Formula; System; Theory; Remark; Result
alpha-quartz SiO₂; Hᵢ–Fᵢ, in its lowest form at each charge; r2SCAN; "the pair may not be bound; not checked against measurements"; "lowest diagonal component of the elastic dipole tensor in its principal axes, for charge state -2 and a Fermi level at the valence band edge (positive if it swells the crystal) 1.4 eV; intermediate principal value of the elastic dipole tensor (positive = expansive) for charge state -2, Fermi level at the VBM 4.2 eV; largest elastic dipole eigenvalue at charge -2, Fermi energy at the valence-band maximum (positive if the lattice expands) 13.1 eV"
a-InGaZnO₄; "Ga atom (bonded to 4 O; 3.79 Å from the defect) at an O vacancy holding two H (charge 0; as two H on metals; the missing O was bonded to 1 In, 1 Ga and 1 Zn; nearest metals Ga at 1.9 Å, Zn at 2.3 Å, In at 2.5 Å, Ga at 2.8 Å and Ga at 3.1 Å)"; HSE06 on r²SCAN geometries; "such values missed their lab check; a learned potential made the glass; includes a lasting rearrangement of the glass"; nuclear quadrupole coupling constant C_Q of ⁷¹Ga 32.1 MHz